First-principles data

At the hybrid DFT (HSE06) level, a Si atom (bonded to 3 C at 1.86 to 1.88 Å and 1 S at 2.27 Å; bonded to the added S; 0.8 Å into the 4H-SiC from the interface at the Si face (0001) of 4H-SiC) at a Si dangling bond (backed by three C) with added SH (charge +1; spin moment 1 μB; 0.7 Å into the amorphous SiO2 from the interface at the Si face (0001) of 4H-SiC) in a stack of SiO₂/4H-SiC (polar faces) (remark: one small model of the interface) shows a ground-state IAO charge of Si of 1.00 e.
At the hybrid DFT (HSE06) level, a Si atom (bonded to 4 O at 1.58 to 1.69 Å; 2.9 Å from the defect's centre; 0.7 Å into the amorphous HfO2 from the SiO2/HfO2 interface nearest the channel's upper face) at an O vacancy (charge +2; 0.1 Å into the amorphous SiO2 from the SiO2/HfO2 interface nearest the channel's upper face) in a stack of HfO₂/SiO₂ (IL)/Si(001) (remark: one small model of the interface; includes a wider rearrangement of the stack) shows a ground-state IAO charge of Si of 1.72 e.
At the hybrid DFT (HSE06) level, a Si atom (bonded to 1 H at 1.56 Å and 3 Si at 2.33 to 2.34 Å; bonded to the added H; 7.7 Å into the Si0.75Ge0.25 from the interface) at interstitial H (charge +1; 6.8 Å into the Si0.75Ge0.25 from the interface) in a stack of SiO2 on Si0.75Ge0.25(001) strained to Si (remark: one small model of the interface; the alloy is an ordered stand-in) shows a ground-state IAO charge of Si of 0.21 e.
According to hybrid DFT (HSE06), a Si atom (bonded to 1 H at 1.47 Å, 2 O at 1.62 to 1.76 Å and 1 Si at 2.31 Å; bonded to the added H; 0.2 Å into the Si0.5Ge0.5 from the interface) at interstitial H (charge +1; 0.4 Å into the amorphous SiO2 from the interface) in a stack of SiO2 on Si0.5Ge0.5(001) strained to Si (remark: one small model of the interface; the alloy is an ordered stand-in; includes a wider rearrangement of the stack) has a ground-state IAO charge of Si of 1.08 e.
According to hybrid DFT (HSE06), a Si atom (bonded to 1 H at 1.47 Å and 3 O at 1.62 to 1.63 Å; bonded to the added H; 2.6 Å into the amorphous SiO2 from the interface) at interstitial H (charge -1; 3.8 Å into the amorphous SiO2 from the interface) in a stack of amorphous Al2O3 on amorphous SiO2 (remark: one small model of the interface; atoms move off their sites) has a ground-state IAO charge of Si of 1.58 e.
According to hybrid DFT (HSE06), a Si atom (bonded to 1 H at 1.48 Å and 3 Si at 2.32 to 2.35 Å; bonded to the added H; 4.7 Å into the Si0.75Ge0.25 from the Si0.75Ge0.25/SiO2 interface at the channel's upper face) at N on Si's site with added H (charge 0; 3.2 Å into the Si0.75Ge0.25 from the Si0.75Ge0.25/SiO2 interface at the channel's upper face) in a stack of HfO₂/SiO₂ on Si₀.₇₅Ge₀.₂₅(001) pseudomorphically strained to Si (remark: one small model of the interface; the alloy is an ordered stand-in) has a ground-state IAO charge of Si of 0.07 e.
At the hybrid DFT (HSE06) level, a Si atom (bonded to 3 Si at 2.34 to 2.42 Å; 3.5 Å from the defect's centre; 1.1 Å into the Si from the interface) at an O vacancy with added F (charge 0; spin moment 1 μB; 2.1 Å into the amorphous Si4O5N2 from the interface) in a stack of (001)Si/Si₄O₅N₂ structure (remark: one small model of the interface) shows a ground-state IAO charge of Si of -0.05 e.
At the hybrid DFT (HSE06) level, a Si atom (bonded to 3 O at 1.74 to 1.93 Å; 3.2 Å from the defect's centre; 1.1 Å into the amorphous SiO2 from the interface) at an O vacancy with 2 La in place of Hf and Zr beside it (charge -2; 0.8 Å into the orthorhombic Hf0.5Zr0.5O2 from the interface) in a stack of amorphous SiO₂ with an orthorhombic Hf₀.₅Zr₀.₅O₂(100) overlayer (remark: one small model of the interface; the alloy is an ordered stand-in) shows a ground-state IAO charge of Si of 0.79 e.
At the hybrid DFT (HSE06) level, a Si atom (bonded to 1 N at 1.78 Å and 3 Si at 2.36 to 2.55 Å; 2.5 Å from the defect's centre; 1.5 Å into the Si from the interface) at a Si vacancy (charge -1; spin moment 1 μB; 3.8 Å into the Si from the interface) in a stack of (001)Si/Si₃N₄ structure (remark: one small model of the interface; atoms move off their sites) shows a ground-state IAO charge of Si of 0.34 e.
According to HSE06 on HSE06+D3(BJ) geometries, a Si atom (bonded to 4 O at 1.58 to 1.76 Å; 2.3 Å from the defect's centre; 2.9 Å into the amorphous SiO2 from the interface) at an O vacancy (charge +2; 2.7 Å into the amorphous SiO2 from the interface) in a stack of a-SiO₂-coated MoS₂ monolayer (remark: one small model of the interface; atoms move off their sites; not converged with the cell's size) has a ground-state IAO charge of Si of 1.84 e.